Simulation summary

Within HSE06 ΔSCF on r²SCAN geometries, a Ga atom (neighbours O at 1.85, 1.88 and 1.90 Å; H at 1.53 Å; nearest metal Ga at 2.97 Å; 1.53 Å from the defect) at interstitial H (charge -1; as H on metal; nearest metals Ga at 1.5 Å, In at 3.0 Å, Ga at 3.2 Å, Ga at 3.4 Å and Ga at 3.5 Å) in low-density a-InGaZnO₄ model with ρ = 4.75 g·cm⁻³ (remark: not checked against measurements; a learned potential made the glass; usually not the lowest form at this charge; without the cell's charged background, about 0.2 eV higher per unit of positive charge) is found to have a Ga 2p core-level binding energy shift relative to the Ga average in the defect-free film of -0.41 eV.

Within HSE06 + transition-state theory with a kT/h prefactor, a Ge dangling bond back-bonded to three Ge atoms near the SiO₂/Ge(001) interface (0.7 Å into the Ge from interface 1, total charge +1, reaction: Ge-H + H on an anion → bare Ge + H2) (remark: one path at one site in one model; not checked against measurements) is found to have a log10 of the ZPE-corrected reverse rate constant in s⁻¹ at 125 °C of 9.1 and a log10 of the ZPE-corrected reverse rate constant in s⁻¹ at 400 °C of 10.9.

Within PBEsol on rescaled r²SCAN geometries, a free-standing 1.37 nm thick (100) film of ZrN (Fm3̄m) (6-layer slab) is found to have a Fermi-level DOS per atom of 0.269 states/(eV atom).

Within r2SCAN, an H on metal at an O vacancy holding two H (charge 0) in amorphous oxide of In and Zn in the atomic ratio 5:1 (remark: such values missed their lab check, which had only other elements; a learned potential made the glass) is found to have a mean magnitude of the ²H quadrupolar coupling constant C_Q over 4 sites of 0.040 MHz, a ²H quadrupole coupling e²qQ/h (C_Q), smallest magnitude among 4 sites of 0.026 MHz, a maximum magnitude of the ²H quadrupolar coupling constant C_Q over 4 sites of 0.051 MHz and a variability (1 SD) in the magnitude of the ²H QCC (C_Q) across 4 sites of 0.011 MHz.

ZrO₂:Mg (Pca2₁, 3.12% cation-site substitution, 1.56% of O sites vacant for charge balance) (-1% biaxially strained (111) film, disorder represented by a single Zr₃₁MgO₆₃ SQS, concerted polarization flip, polar and spacer layers exchanging roles) was studied in HSE06 on r²SCAN+rVV10 geometries (remark: not checked against measurements), where its polarization reversal barrier equals 39.3 meV per formula unit.

The ligand transfer F* + NbCl5 → Cl* + NbFCl4, which hands Cl to a top Hf atom (originally bonded to 5 F and 3 O) on m-HfO₂(1̄11) fluorinated to 18.3 F per nm² (in-plane supercell area: 1.31 nm2) was studied in ωB97M-V//r²SCAN+rVV10 (remark: r2SCAN+rVV10 missed its lab check on barriers; a higher saddle may lie on the way; the product has a lower form; the starting site has a lower form; the surface is metastable, as it has a lower form), where its overall barrier height with desorption, max(E_j − E_i) for state j after state i equals 1.57 eV.

the gas-phase dissociation CBrI2 → CI2 + Br was studied in ωB97M-V//ωB97X-D3(BJ) (remark: not checked against measurements), where its ΔE_diss(0 K) equals 2.45 eV.

A substitutional carbon impurity at the nitrogen site (C_N) in wurtzite AlN (total magnetic moment 1 μB for q = +4 and 0 μB for q = +3) was studied in HSE06 (remark: it has rearranged away from the named sites; one charge is never the lowest (negative U); an unsure charge correction), where its ΔQ (+4/+3) equals 2.64 amu^½ Å and its max. atomic displacement, +4/+3 equals 0.37 Å.